Compound, Space group, System, Method, Remark, Isotropic hyperfine parameter a for ¹⁸³W [MHz]
3C-SiC, F-43m, "W on Si's site, 3C polytype, charge +1, spin 1/2, about D2d symmetry, nucleus: W with 4 C at 1.99 Å, part of the defect and with the most spin", HSE06, "transition-metal guests' couplings missed their lab check; much of the isotropic part may be the PAW potential's error; the PAW potential made test molecules' isotropic parts too large; the orbital term is left out, and may be large; the isotropic part lacks core polarization; in a test radical the isotropic part was over 25% off the all-electron value", -90.8